Q: What does r2SCAN meta-GGA give for a (11-1) slab of La12Y11GaO48 in Cm, #8?
A: The surface energy γ is 0.90 J m-2.

Q: What does r2SCAN meta-GGA give for a (001) slab of SnAlCuSe4 in I-4, #82?
A: The surface energy γ is 0.24 J m-2.

Task: estimate the r2SCAN meta-GGA result for a (001) slab of chalcopyrite SnBeAs2 in I-42d, #122.
Answer: surface energy γ 0.93 J m-2

Q: What does r2SCAN meta-GGA give for the (22-1) surface of CaMgF4 in C2/c?
A: The surface energy γ is 0.66 J m-2.

Task: estimate the DFT (PBEsol) result for a (100) slab of Ir2Nd in Fd-3m, #227.
Answer: surface energy γ 2.09 J m-2

Q: What does r2SCAN meta-GGA give for a (110) slab of RuTa2 in I4/mmm, #139?
A: The surface energy γ is 2.71 J m-2.

Q: What does r²SCAN+rVV10 give for a (10-11) slab of MgRb4F6 in R-3c, #167?
A: The surface energy γ is 0.51 J m-2.

Q: What does r2SCAN meta-GGA give for a (110) slab of β-VAg3O4?
A: The surface energy γ is 0.46 J m-2.